Computed values

formula; case; method; remark; quadrupole coupling C_Q of ²H [MHz]; field-gradient asymmetry η
melt-quenched amorphous InGaZnO4 (quench rate 270 K/ps); "H atom (neighbours Zn at 1.72 Å (which has 3 O), In at 1.91 Å (5 O); nearest O at 2.80 and 2.87 Å) at an O vacancy holding one H (charge -1; as H on metal; the missing O was bonded to 2 In and 2 Zn; nearest metals Zn at 1.9 Å, In at 2.0 Å, In at 2.5 Å, Zn at 2.8 Å and In at 3.5 Å)"; LAK on r2SCAN geometries; "such values missed their lab check, which had only other elements; a learned potential made the glass; metals trap two of the electrons, and in HSE06 such forms are almost never as stable as charge +1; includes a lasting rearrangement of the glass"; 0.044; 0.73